Relaxed structures from a DFT study of a Si vacancy near the interface of HfO2 on Si(001)

They can include metastable forms and reference structures, such as a clean host or a free molecule. Learned potentials proposed many of the starting structures, and made any amorphous part.

A periodic cell (H4Hf39O90Si103, charge +1, net moment 1 μB), relaxed in r2SCAN:
236
Lattice="10.8885 0 0 0 10.8885 0 -0.3885 -0.5417 31.6355" pbc="T T T"
O 1.318 9.196 0.199
Si 5.41 10.503 0.209
O 1.259 4.078 0.279
Si 0.071 10.233 0.433
Si 2.484 3.007 0.489
Si 7.569 3.104 0.699
Si 6.088 5.034 0.738
Si 0.04 5.114 0.671
Si 2.44 8.104 0.676
O 8.232 7.883 1.359
Si 1.267 1.165 1.649
Si 6.617 1.178 1.674
Si 9.282 9.106 1.85
Si 4.037 9.384 1.801
Si 9.401 3.914 1.95
Si 4.135 4.057 1.872
Si 1.241 6.627 1.996
Si 7.082 6.831 1.991
Si 10.834 2.488 3.142
Si 8.059 10.742 3.067
Si 2.655 10.788 3.123
Si 5.33 2.517 3.182
Si 5.427 8.047 3.174
Si 2.709 5.318 3.257
Si 10.789 8.017 3.309
Si 8.178 5.31 3.394
Si 9.434 1.177 4.494
Si 1.292 3.913 4.52
Si 1.301 9.436 4.54
Si 6.729 9.446 4.537
Si 3.968 1.223 4.568
Si 6.701 3.902 4.563
Si 4.047 6.706 4.571
Si 9.5 6.679 4.721
Si 2.625 2.59 5.933
Si 8.099 2.555 5.899
Si 5.362 5.301 5.929
Si 2.657 8.061 5.913
Si 8.069 8.079 5.945
Si 5.359 10.771 5.919
Si 10.789 10.752 5.909
Si -0.01 5.274 5.968
Si 1.239 1.248 7.269
Si 6.716 1.239 7.288
Si 9.444 3.942 7.262
Si 3.978 3.968 7.296
Si 1.31 6.689 7.302
Si 6.708 6.7 7.272
Si 3.995 9.419 7.276
Si 9.431 9.42 7.307
Si 2.618 -0.108 8.616
Si 8.089 5.336 8.605
Si 5.336 8.048 8.643
Si 8.065 -0.113 8.681
Si -0.098 2.61 8.653
Si 5.352 2.608 8.656
Si 2.643 5.331 8.695
Si -0.092 8.044 8.655
Si 3.945 1.254 9.994
Si 9.424 1.279 10.014
Si 1.242 3.974 10.032
Si 6.717 4.014 9.971
Si 4 6.709 10.037
Si 9.42 6.68 10.006
Si 1.27 9.434 9.985
Si 6.666 9.414 10.019
Si -0.073 -0.076 11.346
Si 5.281 -0.104 11.38
Si 2.604 2.606 11.399
Si 8.073 2.684 11.351
Si -0.111 5.344 11.409
Si 5.366 5.332 11.385
Si 8.01 8.015 11.361
Si 2.618 8.086 11.369
Si 6.619 1.373 12.622
Si 9.402 9.433 12.585
Si 3.983 3.979 12.723
Si 1.284 6.718 12.725
Si 1.243 1.266 12.794
Si 9.409 4.006 12.794
Si 6.676 6.672 12.806
Si 3.924 9.433 12.788
Si 8.025 -0.016 13.815
Si -0.156 8.103 13.975
Si 5.317 2.65 14.146
Si 2.684 5.362 14.099
Si 5.262 8.031 14.145
Si 2.584 -0.083 14.207
Si -0.085 2.672 14.17
Si 8.036 5.318 14.219
Si 6.698 9.557 15.155
Si 9.268 1.279 15.293
Si 9.488 6.735 15.415
Si 1.327 4.059 15.51
Si 1.149 9.385 15.452
Si 3.988 1.278 15.565
Si 6.624 3.99 15.623
Si 3.949 6.685 15.633
Si 8.127 8.314 16.463
Si 10.34 10.572 16.578
Si 0.353 5.838 16.729
Si 2.013 7.579 16.668
Si 5.574 -0.039 16.761
Si 7.72 2.259 16.793
Si 2.921 2.941 16.896
Si 5.157 5.182 17.12
O 9.191 9.458 17.209
O 6.676 1.069 17.323
O 6.982 7.631 17.345
O 4.039 3.997 17.566
O 10.561 0.434 18.024
H 8.431 2.793 17.979
O 5 9.884 17.966
H 2.207 7.994 18.074
O -0.022 5.409 18.234
O 2.321 2.32 18.274
O 5.717 5.758 18.544
Hf 5.948 8.019 19.043
Hf 9.189 10.267 19.32
O 7.678 9.018 19.403
Hf 0.959 1.431 19.471
O 1.639 10.324 19.539
O 3.885 7.921 19.581
Hf 3.645 10.034 19.716
O 10.533 2.868 19.78
O 8.047 0.938 19.893
O 4.301 1.097 19.92
O 8.551 6.184 19.853
O 5.943 3.05 20.043
Hf 10.082 4.889 19.985
Hf 3.912 3.209 20.225
O 10.074 8.782 20.315
O 2.448 4.597 20.484
Hf 6.8 4.987 20.468
O 5.455 9.762 20.631
O 8.472 3.811 20.674
O 10.448 0.415 20.784
Hf 6.208 0.933 20.785
O 6.487 7.16 20.757
O 2.055 2.012 21.069
O 4.781 5.103 21.066
Hf 3.296 6.662 21.147
Hf 8.35 7.89 21.186
Hf 9.167 2.043 21.397
Hf 0.819 9.625 21.484
O 0.315 5.331 21.552
O 1.483 7.693 21.584
O 2.909 10.113 21.635
O 7.594 9.94 21.884
O 7.262 1.985 22.202
O 4.011 2.929 22.251
Hf 1.631 3.868 22.294
O 4.385 7.716 22.332
O 9.101 6.395 22.427
O -0.26 2.887 22.549
O 6.866 4.972 22.519
O 5.191 0.514 22.643
Hf 3.148 0.917 22.742
Hf 5.664 9.161 22.757
O 2.992 5.494 22.939
O 10.15 8.792 22.866
Hf 0.124 6.821 23.011
Hf 4.968 4.593 23.235
O 1.017 -0.173 23.255
O 7.384 8.016 23.258
O 9.189 0.827 23.395
O 2.002 2.318 23.687
Hf 8.581 9.816 23.724
Hf 7.8 6.06 24.031
Hf 6.726 1.542 24.112
Hf 0.161 1.562 24.092
O 0.831 5.114 24.077
O 1.595 7.794 24.349
O 6.631 10.411 24.42
O 3.23 -0.221 24.468
O 5.905 3.301 24.451
O 5.69 6.062 24.512
O 4.932 8.628 24.76
O 9.89 6.73 24.854
Hf 2.581 6.075 24.976
O 3.62 4.319 25.087
O 8.525 4.487 25.23
Hf 1.552 9.647 25.251
O 0.212 2.949 25.538
O 5.069 1.368 25.584
O 8.774 9.675 25.721
O 0.645 0.484 25.801
O 7.958 1.59 25.764
Hf 10.505 4.9 25.793
O 7.603 7.082 25.872
Hf 4.67 10.323 25.884
Hf 5.64 7.314 26.108
Hf 4.39 3.076 26.37
O 3.666 6.872 26.519
O 1.396 5.772 26.578
Hf 9.347 7.831 26.597
O 0.255 8.809 26.721
O 2.927 9.58 26.765
Hf 7.786 3.371 26.86
O 5.93 4.304 26.882
O 6.082 9.251 27.056
Hf 7.947 -0.05 27.303
O 2.488 2.78 27.319
Hf 0.431 1.912 27.355
O 9.766 3.462 27.377
O 9.863 6.069 27.539
O 4.394 0.386 27.926
O 9.729 0.597 27.891
O 6.984 1.785 27.983
Hf 2.395 6.804 28.191
O 8.825 8.967 28.23
O 6.213 6.825 28.272
O 1.326 0.314 28.556
O 4.7 3.035 28.739
Hf -0.18 9.783 28.691
O 7.819 4.378 28.751
O 3.697 5.376 28.759
Hf 2.97 10.049 28.8
Hf 5.851 4.932 28.885
Hf 10.125 4.693 29.039
O 4.081 8.348 28.965
O 1.505 8.564 29.017
O 6.843 -0.358 29.134
O 0.534 3.046 29.1
Hf 2.509 3.691 29.131
Hf 6.04 8.624 29.136
O 1.215 5.45 29.189
Hf 5.544 1.226 29.254
O 4.307 -0.132 30.529
O 10.141 10.099 30.573
O 2.825 2.414 30.67
O 5.542 4.937 30.829
H 7.432 2.312 30.852
O 9.811 5.087 30.96
H 2.663 6.904 31.121
O 5.949 8.816 31.153

A periodic cell (H4Hf39O90Si103), relaxed in r2SCAN:
236
Lattice="10.8885 0 0 0 10.8885 0 -0.3885 -0.5417 31.6355" pbc="T T T"
O 1.38 4.102 0.171
O 6.633 6.484 0.192
O 1.272 9.239 0.18
Si 2.562 2.978 0.443
Si 0.052 10.306 0.44
Si 5.437 10.5 0.384
Si 6.262 4.835 0.549
Si 7.838 3.014 0.733
Si 0.122 5.071 0.655
Si 2.407 8.163 0.667
Si 6.979 7.876 1.067
Si 1.276 1.209 1.635
Si 6.699 1.194 1.726
Si 9.198 9.113 1.705
Si 4.224 4.073 1.778
Si 3.949 9.45 1.861
Si 9.51 3.946 2.031
Si 1.258 6.633 1.961
Si 5.509 8.134 3.007
Si 7.978 5.409 3.07
Si 8.123 10.732 3.074
Si 2.584 -0.053 3.151
Si 0.018 2.507 3.178
Si 5.351 2.538 3.165
Si 2.773 5.322 3.182
Si 10.679 7.978 3.202
Si 4.156 6.713 4.443
Si 3.975 1.241 4.546
Si 9.49 1.176 4.495
Si 1.362 3.938 4.51
Si 6.788 3.925 4.473
Si 1.232 9.391 4.47
Si 6.758 9.45 4.502
Si 9.367 6.605 4.559
Si 8.114 2.558 5.848
Si 5.418 5.295 5.849
Si 2.687 8.046 5.788
Si 2.659 2.607 5.928
Si -0.053 5.299 5.853
Si 8.082 8.055 5.883
Si 10.805 10.726 5.898
Si 5.366 10.767 5.873
Si 1.262 1.241 7.243
Si 6.735 1.236 7.245
Si 9.466 3.941 7.21
Si 1.316 6.681 7.202
Si 6.723 6.695 7.234
Si 3.991 9.405 7.212
Si 4.024 3.986 7.261
Si 9.432 9.396 7.273
Si 2.634 -0.119 8.576
Si 8.07 -0.124 8.638
Si -0.09 2.608 8.609
Si 5.378 2.608 8.616
Si 2.643 5.338 8.625
Si 8.107 5.331 8.559
Si -0.067 8.034 8.595
Si 5.335 8.042 8.59
Si 6.742 4.009 9.945
Si 3.966 1.246 9.96
Si 9.433 1.271 9.979
Si 1.258 3.971 9.991
Si 3.998 6.705 9.997
Si 9.444 6.671 9.966
Si 1.282 9.424 9.951
Si 6.669 9.406 9.982
Si -0.066 -0.083 11.309
Si 5.293 -0.108 11.349
Si 8.086 2.675 11.323
Si 5.369 5.327 11.342
Si 8.023 8.006 11.313
Si 2.626 8.082 11.34
Si 2.615 2.601 11.354
Si -0.096 5.336 11.373
Si 6.632 1.366 12.609
Si 9.404 9.429 12.558
Si 3.989 3.971 12.699
Si 1.29 6.716 12.706
Si 1.254 1.262 12.765
Si 9.422 3.999 12.773
Si 6.683 6.667 12.772
Si 3.934 9.428 12.77
Si 8.028 -0.027 13.791
Si -0.155 8.101 13.948
Si 5.316 2.645 14.124
Si -0.072 2.665 14.146
Si 2.687 5.353 14.074
Si 5.273 8.025 14.117
Si 2.589 -0.083 14.187
Si 8.042 5.316 14.189
Si 6.706 9.548 15.154
Si 9.277 1.266 15.272
Si 9.49 6.737 15.402
Si 1.145 9.385 15.437
Si 1.335 4.056 15.509
Si 3.989 1.274 15.571
Si 6.625 3.988 15.609
Si 3.955 6.676 15.615
Si 8.136 8.313 16.452
Si 2.015 7.573 16.644
Si 10.342 10.572 16.576
Si 0.35 5.837 16.713
Si 5.579 -0.041 16.754
Si 7.726 2.252 16.76
Si 2.925 2.942 16.898
Si 5.159 5.181 17.116
O 9.191 9.461 17.23
O 6.691 1.061 17.321
O 7.011 7.642 17.378
O 4.044 3.995 17.594
H 8.44 2.784 17.948
O 10.556 0.444 18.031
O 5.013 9.896 17.995
H 2.215 7.992 18.051
O -0.043 5.432 18.232
O 2.319 2.343 18.298
O 5.711 5.767 18.552
Hf 5.939 8.032 19.03
Hf 9.168 10.289 19.319
O 7.645 9.055 19.445
Hf 0.938 1.454 19.47
O 3.874 7.948 19.607
O 1.628 10.349 19.568
Hf 3.639 10.057 19.729
O 10.511 2.891 19.792
O 8.021 0.95 19.931
O 4.283 1.124 19.948
O 8.537 6.218 19.894
Hf 10.068 4.917 19.978
O 5.915 3.078 20.089
Hf 3.88 3.234 20.219
O 10.037 8.817 20.349
O 2.418 4.628 20.503
Hf 6.772 5.017 20.486
O 8.447 3.839 20.676
O 5.42 9.802 20.689
O 10.426 0.444 20.797
Hf 6.184 0.961 20.826
O 6.458 7.183 20.769
O 2.028 2.039 21.084
O 4.751 5.139 21.085
Hf 3.275 6.698 21.168
Hf 8.309 7.921 21.209
Hf 9.139 2.075 21.401
Hf 0.799 9.661 21.498
O 0.275 5.358 21.57
O 1.45 7.725 21.607
O 2.891 10.141 21.656
O 7.536 9.979 21.953
O 7.244 2.016 22.247
O 3.971 2.969 22.265
Hf 1.608 3.899 22.306
O 4.356 7.744 22.373
O 9.064 6.438 22.466
O 10.604 2.908 22.556
O 6.831 4.993 22.551
O 5.162 0.568 22.687
Hf 3.118 0.947 22.761
Hf 5.62 9.2 22.804
O 10.12 8.835 22.912
O 2.956 5.534 22.957
Hf 0.09 6.853 23.032
O 1.011 -0.143 23.272
Hf 4.922 4.625 23.252
O 7.338 8.043 23.303
O 9.152 0.841 23.452
O 1.978 2.349 23.71
Hf 8.542 9.832 23.774
Hf 0.128 1.588 24.094
O 0.801 5.158 24.105
Hf 7.758 6.092 24.062
Hf 6.679 1.561 24.152
O 1.571 7.831 24.372
O 3.232 -0.217 24.495
O 5.83 3.312 24.505
O 5.663 6.075 24.549
O 6.554 10.431 24.48
O 4.907 8.603 24.846
O 9.85 6.767 24.885
Hf 2.546 6.117 25.017
O 3.577 4.375 25.086
O 8.481 4.518 25.26
Hf 1.528 9.679 25.267
O 0.131 2.98 25.522
O 5.036 1.37 25.655
O 0.62 0.517 25.804
O 7.877 1.615 25.836
Hf 10.474 4.943 25.816
O 8.677 9.703 25.779
O 7.567 7.08 25.942
Hf 4.655 10.321 25.935
Hf 5.608 7.281 26.181
Hf 4.348 3.102 26.354
O 1.365 5.801 26.612
O 3.647 6.832 26.617
Hf 9.312 7.865 26.639
O 0.205 8.864 26.707
O 2.902 9.595 26.802
Hf 7.758 3.417 26.891
O 5.897 4.393 26.935
O 6.014 9.206 27.162
Hf 0.395 1.948 27.34
O 2.376 2.824 27.265
Hf 7.913 -0.013 27.396
O 9.736 3.489 27.385
O 9.844 6.104 27.569
O 9.697 0.63 27.913
O 4.408 0.352 28.037
O 6.965 1.851 28.1
Hf 2.383 6.793 28.288
O 8.809 9.005 28.273
O 4.557 2.998 28.494
O 6.178 6.852 28.476
O 1.308 0.332 28.55
Hf -0.206 9.817 28.715
O 7.814 4.438 28.758
Hf 2.931 10.069 28.812
Hf 5.811 4.875 28.933
O 3.695 5.378 28.967
O 3.996 8.322 29.047
O 1.451 8.564 29.009
O 0.494 3.034 29.109
Hf 2.473 3.645 29.133
Hf 10.093 4.701 29.06
O 6.811 -0.326 29.218
O 1.191 5.427 29.203
Hf 5.924 8.686 29.192
Hf 5.518 1.353 29.356
O 4.494 -0.317 30.564
O 2.86 2.263 30.586
O 5.571 3.771 30.628
O 10.133 10.193 30.578
H 7.749 2.117 30.926
O 9.818 5.055 30.981
H 2.658 7.005 31.101
O 6 8.574 31.499

A periodic cell (H4Hf39O90Si103, charge -1, net moment 1 μB), relaxed in r2SCAN:
236
Lattice="10.8885 0 0 0 10.8885 0 -0.3885 -0.5417 31.6355" pbc="T T T"
O 1.347 4.066 0.199
O 1.304 9.166 0.218
Si 5.436 10.531 0.238
Si 2.519 2.926 0.408
Si 6.188 4.538 0.486
Si 0.041 10.18 0.47
O 6.698 6.13 0.567
Si 0.12 5.066 0.668
Si 2.456 8.096 0.682
Si 7.862 2.881 0.791
Si 1.284 1.124 1.629
Si 6.708 1.083 1.743
Si 4.198 3.925 1.784
Si 9.215 8.952 1.805
Si 4.069 9.373 1.798
Si 7.316 7.017 1.869
Si 9.544 3.89 2.033
Si 1.303 6.582 1.997
Si 5.522 8.038 3.111
Si 8.128 10.625 3.099
Si 2.678 10.76 3.117
Si 0.048 2.446 3.193
Si 5.388 2.46 3.18
Si 2.813 5.257 3.201
Si 8.234 5.353 3.307
Si 10.79 7.963 3.275
Si 9.489 1.122 4.495
Si 1.398 3.878 4.532
Si 6.762 3.915 4.509
Si 4.137 6.672 4.515
Si 1.313 9.389 4.513
Si 4.011 1.179 4.571
Si 6.774 9.391 4.569
Si 9.541 6.642 4.729
Si 8.142 2.541 5.852
Si 2.695 2.554 5.949
Si 0.042 5.235 5.947
Si 5.422 5.281 5.909
Si 2.706 8.016 5.854
Si -0.056 10.711 5.913
Si 5.394 10.729 5.921
Si 8.117 8.037 5.96
Si 9.493 3.901 7.249
Si 1.285 1.211 7.276
Si 6.76 1.223 7.268
Si 4.042 3.945 7.3
Si 1.362 6.657 7.282
Si 6.754 6.664 7.287
Si 4.023 9.37 7.264
Si 9.474 9.389 7.32
Si -0.063 2.575 8.644
Si 5.404 2.58 8.648
Si 8.139 5.297 8.595
Si -0.044 8.01 8.64
Si 5.367 8.016 8.636
Si 2.654 10.739 8.605
Si 8.1 -0.129 8.664
Si 2.684 5.309 8.678
Si 3.983 1.221 9.985
Si 9.455 1.253 10.019
Si 1.276 3.951 10.025
Si 6.763 3.986 9.975
Si 9.465 6.649 10
Si 4.032 6.682 10.044
Si 1.305 9.402 9.989
Si 6.695 9.397 10.011
Si -0.047 -0.106 11.333
Si 8.104 2.658 11.348
Si 8.044 7.99 11.331
Si 5.309 -0.124 11.367
Si 2.635 2.577 11.373
Si -0.074 5.32 11.398
Si 5.398 5.304 11.371
Si 2.647 8.059 11.366
Si 6.639 1.355 12.625
Si 9.421 9.411 12.578
Si 4.008 3.95 12.715
Si 1.31 6.697 12.733
Si 1.27 1.244 12.783
Si 9.438 3.988 12.793
Si 6.703 6.653 12.793
Si 3.95 9.415 12.789
Si 8.039 -0.041 13.781
Si -0.139 8.087 13.951
Si 5.329 2.63 14.132
Si 2.706 5.334 14.075
Si 5.289 8.01 14.123
Si 2.602 -0.097 14.196
Si -0.057 2.651 14.151
Si 8.058 5.306 14.2
Si 6.713 9.547 15.15
Si 9.279 1.256 15.262
Si 9.503 6.733 15.404
Si 1.15 9.377 15.441
Si 1.344 4.052 15.509
Si 3.995 1.27 15.578
Si 6.632 3.981 15.611
Si 3.966 6.662 15.612
Si 8.143 8.31 16.436
Si 2.022 7.559 16.629
Si 10.342 10.566 16.559
Si 5.586 -0.043 16.742
Si 7.734 2.243 16.747
Si 0.359 5.834 16.702
Si 2.927 2.945 16.891
Si 5.163 5.174 17.104
O 9.193 9.459 17.224
O 6.699 1.054 17.32
O 7.017 7.632 17.363
O 4.048 3.993 17.601
H 8.455 2.772 17.932
O 10.547 0.451 18.015
H 2.227 7.978 18.035
O 5.012 9.896 17.985
O -0.048 5.434 18.222
O 2.313 2.366 18.301
O 5.71 5.772 18.541
Hf 5.929 8.039 18.993
Hf 9.145 10.307 19.294
Hf 0.915 1.468 19.448
O 7.622 9.072 19.418
O 3.862 7.967 19.59
O 1.614 10.368 19.553
Hf 3.624 10.073 19.711
O 10.489 2.906 19.775
O 7.998 0.972 19.91
O 4.257 1.145 19.92
O 8.522 6.236 19.877
Hf 10.049 4.936 19.961
O 5.885 3.097 20.075
Hf 3.846 3.255 20.181
O 10.017 8.839 20.326
O 2.39 4.65 20.48
Hf 6.751 5.04 20.462
O 8.422 3.857 20.652
O 6.441 7.205 20.746
O 5.4 9.835 20.679
O 10.403 0.462 20.774
Hf 6.157 0.995 20.796
O 1.999 2.056 21.069
O 4.725 5.165 21.059
Hf 3.253 6.724 21.146
Hf 8.288 7.947 21.189
Hf 9.118 2.094 21.377
Hf 0.777 9.686 21.481
O 0.254 5.383 21.556
O 1.429 7.749 21.592
O 2.872 10.163 21.643
O 7.535 9.987 21.915
O 7.219 2.04 22.219
O 3.926 3.006 22.239
Hf 1.59 3.923 22.287
O 4.341 7.765 22.347
O 10.581 2.935 22.532
O 6.804 5.019 22.529
O 9.042 6.46 22.45
O 5.129 0.603 22.664
Hf 3.084 0.976 22.741
Hf 5.603 9.228 22.773
O 2.926 5.568 22.936
O 10.102 8.855 22.888
Hf 0.066 6.88 23.015
O 0.975 -0.107 23.245
Hf 4.891 4.661 23.221
O 7.314 8.066 23.28
O 9.127 0.872 23.42
O 1.95 2.38 23.703
Hf 8.522 9.861 23.749
Hf 7.73 6.119 24.037
Hf 0.097 1.621 24.075
Hf 6.651 1.581 24.118
O 0.779 5.19 24.096
O 1.537 7.868 24.366
O 6.556 10.454 24.418
O 3.169 -0.168 24.488
O 5.783 3.332 24.464
O 5.627 6.112 24.524
O 4.851 8.656 24.807
O 9.826 6.801 24.874
Hf 2.522 6.158 25.002
O 3.542 4.41 25.061
O 8.462 4.548 25.231
Hf 1.485 9.711 25.271
O 0.08 3.008 25.507
O 5.02 1.382 25.611
O 0.555 0.541 25.792
O 7.855 1.646 25.803
Hf 10.453 4.982 25.804
O 8.665 9.737 25.755
O 7.536 7.109 25.908
Hf 4.587 10.352 25.929
Hf 5.58 7.343 26.144
Hf 4.305 3.111 26.299
O 1.345 5.844 26.599
O 3.628 6.868 26.601
Hf 9.264 7.9 26.627
O 0.161 8.889 26.733
O 2.847 9.626 26.794
Hf 7.737 3.447 26.859
O 5.871 4.403 26.875
O 6.016 9.283 27.077
O 2.308 2.847 27.225
Hf 0.344 1.968 27.331
Hf 7.846 0.037 27.356
O 9.704 3.528 27.378
O 9.809 6.138 27.555
O 9.639 0.651 27.926
O 4.312 0.436 27.981
O 6.9 1.925 28.049
Hf 2.374 6.853 28.279
O 8.724 9.027 28.265
O 4.48 3.069 28.416
O 6.125 6.841 28.377
O 1.249 0.356 28.554
O 7.779 4.486 28.732
Hf -0.25 9.834 28.71
Hf 5.766 4.877 28.846
Hf 2.914 10.124 28.85
O 3.668 5.431 28.985
O 4.018 8.414 29.003
O 1.443 8.601 29.019
O 6.714 -0.232 29.14
O 0.449 3.075 29.1
Hf 2.421 3.697 29.084
Hf 10.055 4.74 29.052
O 1.155 5.475 29.172
Hf 5.987 8.692 29.155
Hf 5.431 1.415 29.311
O 2.812 2.339 30.54
O 5.577 3.65 30.528
O 4.306 -0.085 30.582
O 10.116 10.072 30.608
H 7.877 2.034 31.007
O 9.819 5.055 30.995
H 2.652 6.926 31.093
O 5.969 8.838 31.161

A periodic cell (H4Hf39O90Si103, charge -3, net moment 1 μB), relaxed in r2SCAN:
236
Lattice="10.8885 0 0 0 10.8885 0 -0.3885 -0.5417 31.6355" pbc="T T T"
Si 5.563 10.654 0.117
O 1.28 9.114 0.217
O 1.171 4.027 0.253
Si 2.426 2.983 0.512
Si 0.099 10.234 0.532
Si 7.409 3.039 0.727
Si 10.81 5.012 0.689
O 4.247 9.983 0.733
Si 5.965 4.98 0.802
Si 2.243 7.933 0.822
Si 1.284 1.13 1.649
Si 9.226 9.09 1.66
Si 6.603 1.115 1.789
Si 7.03 6.806 1.816
Si 9.284 3.814 1.933
Si 4.049 4.012 1.858
Si 1.023 6.497 2.091
Si 3.776 9.12 2.079
Si 10.764 2.414 3.13
Si 8.095 10.626 3.061
Si 5.232 2.469 3.206
Si 5.414 7.873 3.208
Si 2.621 5.258 3.281
Si 8.018 5.285 3.297
Si 10.597 8.025 3.265
Si 2.514 10.711 3.262
Si 9.362 1.113 4.522
Si 1.217 3.837 4.539
Si 6.693 9.357 4.52
Si 3.899 1.154 4.62
Si 6.65 3.85 4.57
Si 3.965 6.641 4.618
Si 1.146 9.325 4.606
Si 9.384 6.605 4.673
Si 8.036 2.506 5.916
Si 10.789 5.236 5.946
Si 2.572 7.994 5.949
Si 5.327 10.69 5.92
Si 2.553 2.527 5.968
Si 5.292 5.227 5.952
Si 8.002 8.001 5.951
Si 10.691 10.689 5.959
Si 1.178 1.171 7.309
Si 6.671 1.167 7.311
Si 3.921 3.897 7.335
Si 9.39 3.891 7.28
Si 1.236 6.613 7.33
Si 6.649 6.632 7.297
Si 3.948 9.35 7.293
Si 9.353 9.338 7.348
Si 8.046 5.286 8.626
Si 2.578 10.715 8.638
Si 5.308 2.538 8.675
Si 10.735 2.557 8.671
Si 2.586 5.271 8.717
Si 5.289 7.987 8.666
Si 10.741 7.981 8.683
Si 8.006 10.706 8.713
Si 3.91 1.183 10.028
Si 9.382 1.212 10.041
Si 6.684 3.952 9.993
Si 9.378 6.62 10.048
Si 1.235 9.364 10.014
Si 1.199 3.908 10.066
Si 3.959 6.644 10.065
Si 6.622 9.345 10.06
Si 5.25 -0.163 11.407
Si -0.105 -0.136 11.362
Si 2.57 2.543 11.415
Si 8.04 2.627 11.365
Si -0.137 5.289 11.433
Si 5.339 5.273 11.399
Si 2.593 8.026 11.39
Si 7.984 7.964 11.392
Si 9.381 9.382 12.625
Si 6.601 1.313 12.652
Si 3.968 3.904 12.74
Si 1.219 1.2 12.821
Si 9.388 3.939 12.817
Si 6.654 6.616 12.83
Si 1.274 6.658 12.755
Si 3.899 9.374 12.823
Si 8.024 -0.05 13.818
Si -0.152 8.056 13.965
Si 5.29 2.578 14.143
Si 2.68 5.299 14.079
Si 2.558 -0.141 14.229
Si -0.1 2.608 14.184
Si 8.031 5.271 14.213
Si 5.26 7.988 14.153
Si 6.71 9.521 15.169
Si 9.27 1.208 15.337
Si 9.511 6.684 15.396
Si 1.334 4.008 15.507
Si 1.119 9.336 15.481
Si 3.979 1.206 15.598
Si 6.616 3.922 15.594
Si 3.945 6.618 15.617
Si 8.174 8.269 16.404
Si 2.014 7.514 16.643
Si 10.32 10.497 16.633
Si 0.366 5.789 16.684
Si 5.595 -0.081 16.759
Si 7.712 2.22 16.774
Si 2.923 2.9 16.872
Si 5.157 5.109 17.051
O 7.031 7.48 17.233
O 9.186 9.386 17.255
O 6.657 1.053 17.355
O 4.045 3.944 17.595
H 8.408 2.795 17.953
O 5.071 9.832 18.014
O 10.565 0.334 18.108
H 2.227 7.911 18.056
O -0.015 5.364 18.206
O 2.326 2.345 18.301
O 5.72 5.696 18.488
Hf 5.971 7.904 18.854
O 7.649 8.928 19.299
Hf 0.968 1.391 19.439
Hf 9.149 10.218 19.465
O 3.953 7.944 19.6
O 1.775 10.343 19.605
O 10.556 2.849 19.779
O 8.566 6.137 19.815
Hf 3.772 10.036 19.784
O 8.038 1.003 19.878
O 4.297 1.134 19.898
Hf 10.113 4.873 19.948
O 5.916 3.074 20.013
Hf 3.853 3.251 20.135
O 10.179 8.707 20.319
O 2.428 4.67 20.449
Hf 6.81 4.983 20.409
O 6.453 7.091 20.61
O 8.486 3.807 20.663
O 10.523 0.422 20.802
Hf 6.202 1.102 20.751
O 5.596 9.896 20.786
O 2.069 2.06 21.049
O 4.781 5.108 21.019
Hf 3.326 6.665 21.104
Hf 8.271 7.867 21.076
Hf 9.216 2.042 21.375
O 0.29 5.375 21.548
Hf 0.885 9.641 21.49
O 1.561 7.706 21.583
O 8.282 9.927 21.561
O 3.055 10.088 21.719
O 7.307 2.031 22.195
O 3.981 3.02 22.201
Hf 1.644 3.925 22.278
O 9.118 6.561 22.445
O 4.419 7.672 22.355
O -0.232 2.944 22.532
O 6.874 5.064 22.483
O 5.176 0.688 22.664
Hf 3.143 1.015 22.729
Hf 5.456 9.249 22.831
O 3.003 5.524 22.928
Hf 0.172 6.888 23.003
O 7.267 8.164 23.035
O 10.412 8.895 23.045
O 1.127 -0.017 23.188
Hf 4.978 4.652 23.203
O 9.251 0.89 23.371
Hf 8.654 9.862 23.574
O 2.032 2.426 23.703
Hf 7.796 6.175 23.989
Hf 0.191 1.639 24.082
Hf 6.746 1.595 24.09
O 0.85 5.179 24.076
O 6.749 10.45 24.18
O 5.908 3.357 24.405
O 1.698 7.842 24.352
O 3.26 -0.137 24.485
O 5.695 6.143 24.504
O 9.927 6.803 24.843
O 4.903 8.735 24.811
Hf 2.605 6.111 24.984
O 3.65 4.367 25.097
O 8.511 4.606 25.18
Hf 1.557 9.703 25.234
O 0.217 3.027 25.531
O 5.146 1.41 25.608
O 8.841 9.776 25.642
O 8.002 1.681 25.708
O 0.66 0.549 25.778
Hf 10.503 4.987 25.787
O 7.615 7.26 25.758
Hf 4.602 10.413 25.983
Hf 5.656 7.383 26.121
Hf 4.405 3.123 26.392
O 3.673 6.945 26.525
O 1.401 5.836 26.577
Hf 9.385 7.952 26.55
O 0.303 8.856 26.704
Hf 7.775 3.493 26.829
O 2.886 9.688 26.799
O 5.912 4.408 26.865
O 6.135 9.357 26.986
Hf 8.005 0.06 27.217
Hf 0.447 1.986 27.346
O 2.491 2.853 27.324
O 9.754 3.555 27.345
O 9.842 6.164 27.508
O 4.388 0.501 27.923
O 9.761 0.675 27.89
O 7.025 1.905 27.902
Hf 2.382 6.883 28.192
O 6.23 6.91 28.233
O 8.846 9.048 28.197
O 1.344 0.395 28.558
O 4.698 3.122 28.678
O 7.804 4.477 28.71
O 3.684 5.473 28.788
Hf -0.155 9.864 28.755
Hf 5.825 5.013 28.917
O 4.176 8.512 28.938
Hf 3.017 10.168 28.882
O 6.91 -0.227 29.02
Hf 10.106 4.775 29.031
O 1.559 8.652 29.026
O 0.52 3.135 29.063
Hf 6.15 8.746 29.087
Hf 5.629 1.363 29.235
Hf 2.492 3.759 29.163
O 1.192 5.54 29.176
O 4.494 0.063 30.45
O 2.746 2.445 30.644
O 10.238 10.132 30.612
H 7.189 2.173 30.839
O 5.502 4.818 30.824
O 9.77 5.046 30.942
O 6.12 8.986 31.057
H 2.613 6.796 31.306
